Relaxed structures from a DFT study of B on Si's site next to C on Si's site in SiC (P63mc); 4H polytype

They can include metastable forms, forms that only their symmetry keeps from distorting, and reference structures, such as a clean host or a free molecule. Many lattices were held, and may come from another functional. Learned potentials proposed many of the starting structures, and made any amorphous part.

A supercell with the defect (1 B, 49 C and 46 Si atoms, net moment 1 μB), relaxed in r2SCAN:
96
Lattice="9.2337 5.3311 0 -9.2337 5.3311 0 0 5.3311 10.0772" pbc="T T T"
Si -4.517 2.624 0.013
Si 1.485 2.664 0.013
Si 4.609 2.695 0.008
Si -6.161 5.324 0
Si -3.065 5.34 0.006
Si 0 5.346 0.005
Si 3.13 5.311 0.006
Si -1.547 8.039 0.005
Si 1.57 7.985 0.004
Si -0.051 10.632 0.023
B -1.531 3.05 0.134
C -1.53 2.697 1.747
C 6.159 5.325 1.685
C 1.541 2.669 1.896
C -6.157 5.334 1.889
C -3.079 5.342 1.891
C 0.005 5.345 1.892
C 3.079 5.332 1.892
C -4.62 7.997 1.89
C -1.536 7.997 1.889
C 1.546 8 1.895
C 4.62 7.997 1.887
C -0.002 10.664 1.897
Si 6.18 7.107 2.42
Si -0.014 1.798 2.481
Si -4.616 4.441 2.513
Si 1.541 4.447 2.523
Si -1.536 4.451 2.502
Si 4.634 4.453 2.476
Si -6.155 7.111 2.525
Si -3.078 7.115 2.519
Si 0.005 7.116 2.525
Si 3.085 7.109 2.523
Si -1.555 9.78 2.476
Si 1.541 9.777 2.527
C -1.539 4.435 4.397
C 1.538 4.444 4.419
C -6.15 7.109 4.423
C -3.077 7.105 4.41
C 0 7.108 4.42
C 3.077 7.109 4.422
C 6.169 7.093 4.358
C -4.603 9.778 4.394
C -1.551 9.771 4.392
C 1.539 9.776 4.423
C 4.614 9.768 4.403
C -0.009 12.444 4.394
Si -3.083 5.325 5.013
Si -0.007 5.331 5.043
Si 3.082 5.331 5.036
Si -7.698 7.996 5.034
Si -4.606 7.999 5.047
Si -1.543 7.99 5.04
Si 4.629 7.991 5.022
Si 7.689 7.994 5.026
Si -3.074 10.662 5.03
Si -0.009 10.664 5.03
Si 3.084 10.662 5.047
Si 1.534 8 5.053
C -0.02 5.327 6.942
C -1.545 7.97 6.941
C 1.522 7.998 6.95
C 4.623 7.994 6.928
C 6.142 10.65 6.883
C -6.16 10.656 6.931
C -3.075 10.656 6.928
C -0.01 10.654 6.931
C 3.089 10.658 6.942
C -1.551 13.334 6.928
C 1.539 13.32 6.926
C -4.598 7.99 6.957
Si -1.596 6.185 7.578
Si 1.521 6.215 7.563
Si -6.146 8.874 7.561
Si -3.044 8.88 7.597
Si -0.038 8.874 7.595
Si 3.071 8.877 7.562
Si 6.148 8.914 7.572
Si -4.616 11.548 7.553
Si 1.542 11.542 7.555
Si 4.65 11.527 7.582
Si -1.545 11.561 7.556
Si -0.001 14.21 7.559
C 1.489 6.21 9.458
C -6.1 8.854 9.456
C -2.94 8.852 9.514
C -0.123 8.852 9.513
C 3.047 8.87 9.457
C 6.141 9.043 9.508
C 7.48 11.214 9.464
C 4.794 11.442 9.514
C 1.575 11.536 9.452
C -4.609 11.562 9.451
C -1.547 11.589 9.453
C 0.023 14.194 9.456
C 6.151 10.632 10.07

A supercell with the defect (1 B, 49 C and 46 Si atoms, net moment 1 μB), relaxed in HSE06:
96
Lattice="9.2337 5.3311 0 -9.2337 5.3311 0 0 5.3311 10.0772" pbc="T T T"
Si -4.514 2.621 0.012
Si 1.485 2.664 0.012
Si 4.61 2.696 0.007
Si -6.161 5.324 -0.001
Si -3.065 5.34 0.006
Si 0 5.347 0.005
Si 3.132 5.31 0.006
Si -1.548 8.042 0.005
Si 1.571 7.984 0.003
Si -0.052 10.63 0.023
B -1.53 3.059 0.137
C -1.531 2.697 1.744
C 6.158 5.324 1.672
C 1.541 2.669 1.896
C -6.157 5.334 1.889
C -3.079 5.342 1.892
C 0.005 5.345 1.892
C 3.079 5.332 1.893
C -4.62 7.997 1.89
C -1.536 7.997 1.889
C 1.546 8 1.895
C 4.62 7.997 1.888
C -0.002 10.664 1.897
Si 6.18 7.106 2.416
Si -0.015 1.798 2.48
Si -4.616 4.441 2.512
Si 1.541 4.447 2.523
Si -1.536 4.451 2.502
Si 4.635 4.453 2.475
Si -6.155 7.111 2.525
Si -3.078 7.116 2.518
Si 0.005 7.117 2.525
Si 3.085 7.109 2.523
Si -1.556 9.781 2.474
Si 1.54 9.777 2.527
C -1.539 4.434 4.397
C 1.538 4.444 4.42
C -6.15 7.109 4.423
C -3.077 7.105 4.41
C 0 7.108 4.42
C 3.077 7.109 4.422
C 6.17 7.092 4.356
C -4.602 9.778 4.393
C -1.552 9.772 4.391
C 1.539 9.776 4.424
C 4.613 9.767 4.402
C -0.009 12.444 4.394
Si -3.084 5.325 5.012
Si -0.007 5.331 5.043
Si 3.082 5.331 5.035
Si -7.698 7.996 5.034
Si -4.605 7.999 5.047
Si -1.543 7.99 5.04
Si 4.629 7.991 5.022
Si 7.688 7.994 5.026
Si -3.074 10.662 5.031
Si -0.01 10.664 5.029
Si 3.084 10.662 5.047
Si 1.534 8 5.053
C -0.021 5.328 6.942
C -1.545 7.97 6.942
C 4.624 7.994 6.928
C 6.142 10.649 6.881
C -6.16 10.656 6.932
C -3.075 10.656 6.929
C -0.01 10.655 6.932
C 3.09 10.659 6.943
C -1.552 13.334 6.93
C 1.539 13.32 6.926
C -4.597 7.99 6.959
C 1.521 7.998 6.951
Si -1.597 6.183 7.578
Si 1.521 6.215 7.563
Si -6.145 8.874 7.561
Si -3.043 8.88 7.598
Si -0.039 8.875 7.595
Si 3.071 8.877 7.562
Si 6.148 8.916 7.574
Si -4.616 11.549 7.553
Si 1.542 11.542 7.555
Si 4.652 11.526 7.585
Si -1.545 11.561 7.556
Si -0.001 14.21 7.56
C 1.488 6.209 9.459
C -6.098 8.852 9.457
C -2.937 8.852 9.515
C -0.124 8.853 9.513
C 3.047 8.869 9.457
C 6.139 9.053 9.513
C 7.474 11.204 9.464
C 4.804 11.435 9.518
C 1.577 11.535 9.452
C -4.609 11.563 9.451
C -1.547 11.591 9.453
C 0.024 14.194 9.456
C 6.146 10.626 10.071

A supercell with the defect (1 B, 49 C and 46 Si atoms, net moment 1 μB), relaxed in PBEsol:
96
Lattice="9.2337 5.3311 0 -9.2337 5.3311 0 0 5.3311 10.0772" pbc="T T T"
Si -4.518 2.622 0.01
Si 1.485 2.664 0.01
Si 4.614 2.701 0.007
Si -6.161 5.325 -0.001
Si -3.063 5.331 0.005
Si -0.004 5.336 0.003
Si 3.133 5.313 0.006
C 6.151 5.321 0
Si 9.172 5.316 0.022
Si -1.55 8.046 0.004
Si 1.567 7.987 0.004
B -1.535 2.99 0.116
C -1.532 2.685 1.74
C 6.157 5.326 1.667
C 1.541 2.667 1.896
C -6.157 5.333 1.89
C -3.078 5.336 1.89
C 0.003 5.339 1.89
C 3.078 5.331 1.893
C -4.619 7.996 1.89
C -1.537 7.995 1.889
C 1.545 7.998 1.895
C 4.619 7.996 1.888
C -0.002 10.663 1.899
Si 6.18 7.103 2.421
Si -0.018 1.796 2.483
Si -4.617 4.439 2.513
Si -1.536 4.44 2.497
Si 1.541 4.445 2.523
Si 4.637 4.454 2.475
Si -6.155 7.11 2.525
Si -3.078 7.112 2.517
Si 0.004 7.113 2.523
Si 3.085 7.108 2.524
Si -1.559 9.782 2.473
Si 1.54 9.777 2.527
C -1.539 4.432 4.395
C 1.538 4.445 4.421
C -6.15 7.109 4.423
C -3.077 7.104 4.408
C 0 7.108 4.418
C 3.078 7.11 4.423
C 6.169 7.091 4.357
C -4.601 9.777 4.392
C -1.552 9.772 4.389
C 1.54 9.776 4.424
C 4.614 9.768 4.404
C -0.009 12.444 4.396
Si -3.081 5.326 5.013
Si -0.009 5.332 5.044
Si 3.083 5.331 5.035
Si -7.699 7.996 5.035
Si -4.605 7.998 5.047
Si -1.543 7.991 5.038
Si 4.631 7.991 5.024
Si 7.687 7.993 5.028
Si -3.074 10.662 5.032
Si -0.01 10.664 5.029
Si 3.085 10.663 5.049
Si 1.534 8 5.053
C -0.022 5.331 6.945
C -1.545 7.973 6.936
C 1.523 7.998 6.949
C 4.627 7.996 6.93
C -6.159 10.657 6.931
C -3.075 10.655 6.929
C -0.01 10.653 6.931
C 3.091 10.66 6.944
C 6.145 10.654 6.885
C -1.553 13.335 6.931
C 1.538 13.322 6.926
C -4.598 7.99 6.957
Si -1.595 6.194 7.592
Si 1.522 6.215 7.562
Si -6.147 8.875 7.561
Si -3.045 8.879 7.598
Si -0.037 8.873 7.595
Si 3.073 8.878 7.562
Si 6.15 8.92 7.578
Si -4.615 11.549 7.554
Si 1.541 11.542 7.554
Si 4.651 11.528 7.588
Si -1.545 11.561 7.555
Si -0.002 14.213 7.56
C 1.489 6.209 9.458
C -2.936 8.839 9.512
C -0.13 8.838 9.511
C -6.099 8.853 9.457
C 3.048 8.87 9.457
C 6.146 9.071 9.515
C 7.472 11.264 9.486
C 4.807 11.435 9.522
C 1.574 11.534 9.452
C -4.606 11.564 9.451
C -1.547 11.588 9.452
C 0.02 14.2 9.456

A supercell with the defect (1 B, 49 C and 46 Si atoms, net moment 1 μB), relaxed in RPBE:
96
Lattice="9.2337 5.3311 0 -9.2337 5.3311 0 0 5.3311 10.0772" pbc="T T T"
Si -4.519 2.623 0.01
Si 1.486 2.664 0.01
Si 4.613 2.698 0.006
Si -3.064 5.333 0.004
Si -0.003 5.338 0.003
Si 3.132 5.313 0.005
Si 9.176 5.313 0.022
Si -1.549 8.043 0.004
Si 1.568 7.986 0.004
B -1.533 3.008 0.121
C -1.532 2.686 1.741
C 6.158 5.327 1.675
C 1.541 2.668 1.896
C -6.157 5.333 1.889
C -3.079 5.337 1.89
C 0.004 5.34 1.89
C 3.078 5.332 1.893
C -4.619 7.996 1.89
C -1.537 7.996 1.889
C 1.545 7.999 1.895
C 4.619 7.996 1.888
C -0.002 10.663 1.899
Si 6.18 7.104 2.423
Si -0.017 1.797 2.483
Si -4.617 4.44 2.513
Si -1.536 4.442 2.498
Si 1.541 4.445 2.523
Si 4.637 4.454 2.476
Si -6.155 7.11 2.525
Si -3.078 7.113 2.518
Si 0.004 7.114 2.524
Si 3.085 7.109 2.524
Si -1.558 9.781 2.476
Si 1.54 9.777 2.527
C -1.539 4.433 4.396
C 1.538 4.445 4.42
C -6.15 7.11 4.423
C -3.077 7.105 4.408
C 0 7.108 4.418
C 3.078 7.11 4.422
C 6.169 7.091 4.357
C -4.602 9.778 4.392
C -1.552 9.772 4.39
C 1.54 9.776 4.424
C 4.614 9.768 4.404
C -0.009 12.444 4.395
Si -3.081 5.326 5.013
Si -0.009 5.331 5.043
Si 3.083 5.331 5.035
Si -7.699 7.996 5.034
Si -4.606 7.998 5.047
Si -1.543 7.991 5.039
Si 4.63 7.991 5.024
Si 7.688 7.993 5.028
Si -3.074 10.662 5.032
Si -0.01 10.664 5.029
Si 3.085 10.663 5.048
Si 1.534 8 5.053
C -0.022 5.331 6.944
C -1.544 7.972 6.937
C 1.523 7.998 6.949
C 4.626 7.995 6.93
C -6.159 10.657 6.931
C -3.075 10.655 6.929
C -0.01 10.653 6.931
C 3.09 10.66 6.944
C 6.144 10.653 6.884
C -1.552 13.334 6.93
C 1.538 13.322 6.926
C -4.598 7.99 6.957
Si -1.595 6.193 7.588
Si 1.522 6.215 7.562
Si -6.147 8.875 7.561
Si -3.046 8.879 7.598
Si -0.037 8.874 7.595
Si 3.073 8.878 7.562
Si 6.15 8.918 7.577
Si -4.615 11.549 7.554
Si 1.541 11.542 7.555
Si 4.65 11.529 7.587
Si -1.545 11.56 7.556
Si -0.002 14.213 7.56
C 1.49 6.209 9.458
C -2.938 8.841 9.512
C -0.128 8.84 9.51
C -6.099 8.853 9.457
C 3.048 8.87 9.457
C 6.145 9.061 9.512
C 7.477 11.255 9.479
C 4.801 11.439 9.519
C 1.574 11.534 9.452
C -4.607 11.563 9.451
C -1.547 11.588 9.452
C 0.021 14.199 9.456
C 6.151 10.647 10.076
Si -6.161 10.656 10.076
